Compound	Symmetry	Case	Method	Remark	Relative energy vs. the wurtzite polymorph [meV/atom]
cubic InN	-	-	PBE+D3(BJ)	-	9.25
hexagonal AlN	P-6m2	-	PBE+D3	-	802.0
trigonal CdTe	P3m1	-	PET-OMat-S (machine-learned potential)	doubtful: it includes the strain energy of another functional's geometry	261.6
BeO	P42/mnm	-	r2SCAN	doubtful: it includes the strain energy of another functional's geometry	15.93
cubic BN	F-43m	-	PBE	doubtful: it includes the strain energy of another functional's geometry	-17.25
zinc-blende SZn	-	-	PET-OMat-S+D3(BJ) (machine-learned potential)	-	-3.15
GaN	P-6m2	-	LDA	doubtful: it includes the strain energy of another functional's geometry	950.5
hexagonal CdS	P63/mmc	-	PBEsol+D3(BJ)	doubtful: it includes the strain energy of another functional's geometry	29.11
HgTe	P63/mmc	-	PBE	doubtful: it includes the strain energy of another functional's geometry	197.0
orthorhombic BP	Fmm2	-	LDA	doubtful: it includes the strain energy of another functional's geometry	478.3
zinc-blende AlP	-	-	r2SCAN	-	-5.19
zinc-blende OZn	-	-	PBE+D3	doubtful: it includes the strain energy of another functional's geometry	6.58
zinc-blende MgO	-	-	PBEsol	-	35.24
NaCl-type NW	-	-	SCAN	doubtful: it includes the strain energy of another functional's geometry	476.2
gamma-AgI	-	initial structure: I-4m2	PBE	doubtful: it includes the strain energy of another functional's geometry	-0.94